crystal & space group & system & theory & paramagnetic DFT+DMFT gap [eV] & maximum persistent local moment μ_loc (one Cartesian component, paramagnetic DMFT) [μB] & maximum root-mean-square z component of the instantaneous local moment in DMFT [μB] \\
\hline
MnNbI6 & P-31m & double counting: following, kelvin: 600 & PBEsol+DMFT at 600 K, paramagnetic & 0.0 & 4.8 & 4.78 \\
Li2TcBr6 & P-31m & double counting: following, kelvin: 600 & PBEsol+DMFT at 600 K, paramagnetic & 1.2 & 2.8 & 3.01 \\